Calculated properties

| compound | case | theory | remark | desorption energy of the gaseous product [eV] |
|---|---|---|---|---|
| α-cristobalite SiO₂(101) at 4.9 NH₂/nm² | etch step (*O)2SiF2 + HF(g) + H2O(g) → (*O)SiF3 + *OH + H2O(g) (HF breaking the Si-O back bond, with H2O as the proton's relay; once the site has reacted with 1 HF), cell area 1.63 nm² | HSE06-D3(BJ)//r2SCAN+rVV10 with a ωB97M-V cluster correction | not checked against measurements; a better way to the gas may need less; the surface is metastable, as it has a lower form | 0.60 |